zinc-blende GaAs in F-43m, Pd at the Ga position, charge 0, spin 3/2, about Td symmetry, nucleus: As with 3 Ga at 2.45 Å and 1 Pd at 2.46 Å, 2.46 Å from the atom with the most spin, mean of 4 alike by r2SCAN on HSE06 geometries (remark: the ground state is unsure) → quadrupole coupling eQVzz/h of ⁷⁵As 9.36 MHz, net spin on the atom (in its Voronoi cell) 0.268 electrons